Simulation summary

At the r2SCAN meta-GGA level, ordered Cd0.75Zn0.25O in P-43m, no. 215 shows an effective mass of electrons of 0.07 m_0.

According to r²SCAN+rVV10, NiTe5 in Cmmm has a mean atomic volume of 29.4 Å³/atom.

According to r2SCAN meta-GGA, Sc4Sb2AsS in P2/m, no. 10 has an electronic density of states N(E_F) with SO coupling of 0.30 per eV per atom.

According to r2SCAN meta-GGA, Sc3RuAg2 in P4/mmm, no. 123 has a D(E_F) of 0.59 per eV per atom.

According to r2SCAN meta-GGA, LaPtCrO6 in P-31c, no. 163 has an electric field gradient (EFG) V_zz at lanthanum nuclei of -4.59 ×10²¹ V/m², an asymmetry parameter of the electric field gradient at La of 0.00, a magnitude of the La quadrupole coupling constant of 22.9 MHz, a highest ν_NQR(La) of 4.90 MHz, an electric field gradient (EFG) V_zz at chromium nuclei of -5.84 ×10²¹ V/m² and an asymmetry parameter of the electric field gradient at Cr of 0.00.

At the r2SCAN meta-GGA level, Ca3Pa2ZrN6 in C2/m shows a number of electrons in occupied 6d states per Pa atom of 2.0, an occupied Pa 6d band centre relative to E_F of -4.36 eV, a number of electrons in occupied 5f states per Pa atom of 1.6, an occupied Pa 5f band centre relative to E_F of -2.83 eV, a number of electrons in occupied 4d states per Zr atom of 2.2 and an occupied Zr 4d band centre relative to E_F of -3.62 eV.

According to r2SCAN meta-GGA, Ti2Pd9Zn in P4/mmm, no. 123 has a reflection dip wavelength λ_dip of 510 nm and a reflectivity at the dip wavelength of 59 %.

At the r²SCAN+rVV10 level, Rb4H2ClF in P2/m, no. 10 shows an electric field gradient (EFG) V_zz at chlorine nuclei of 0.65 ×10²¹ V/m², an asymmetry parameter of the electric field gradient at Cl of 0.11, a magnitude of the Cl quadrupole coupling constant of 1.28 MHz, a highest ν_NQR(Cl) of 0.640 MHz, an electric field gradient (EFG) V_zz at fluorine nuclei of -0.33 ×10²¹ V/m² and an asymmetry parameter of the electric field gradient at F of 0.25.

According to r²SCAN+rVV10, BaCeAuTeSe2 in Cmcm, no. 63 has a calculated smallest direct band-gap energy E_g,dir of 0.85 eV and a calculated electronic band gap E_g with SOC included of 0.78 eV.

At the r2SCAN meta-GGA level, K2YHfS4 in P2/m shows a resistivity–mean free path product along the worst axis of 115 ×10⁻¹⁶ Ω m².

According to r2SCAN meta-GGA, Rh7Ga in Fm-3m, no. 225 has an absorption cross section per particle volume (C_abs/V) for a small sphere immersed in water, 400 to 700 nm of 10 μm²/μm³ and an absorption cross section per particle volume (C_abs/V) for a small sphere immersed in water, 700 to 1350 nm of 1.9 μm²/μm³.

At the r2SCAN meta-GGA level, LaIrCN in P4/nmm, no. 129 shows an imaginary part of the dielectric constant due to interband transitions at 3 eV of 15 and an imaginary part of the dielectric constant due to interband transitions at 5 eV of 10.

At the r²SCAN+rVV10 level, C14H10O2N4 in P-1, no. 2 shows a valence-band hole effective mass at an angle of 7° to the reciprocal axis a* of 2.4 m_0, a hole effective mass at 18° from the normal to the ab plane of 7.3 m_0 and a hole effective mass at 18° from the b axis of 37 m_0.

At the r²SCAN+rVV10 level, CmOBr in P4/nmm, no. 129 shows a Bader partial charge averaged over Cm sites of 2.05 e, an average Bader charge of O of -1.32 e and an average Bader charge of Br of -0.73 e.

At the r²SCAN+rVV10 level, GaUI4 in C2/m, no. 12 shows an in-plane conduction-band effective mass of 0.80 m_0, an electron effective mass for density of states calculations of 1.1 m_0, an electron effective density of states (Nc) at 300 K of 2.7e+19 cm^-3, a spacing of the two lowest conduction bands in the spin channel of the CBM of 0.69 eV, an energy of the opposite-spin conduction band minimum above the CBM of 0.62 eV and an effective mass (holes) of 7.1 m_0.

At the r²SCAN+rVV10 level, FrHBrCl in Pm, no. 6 shows an energy separation between the two highest valence bands of 0.00 eV.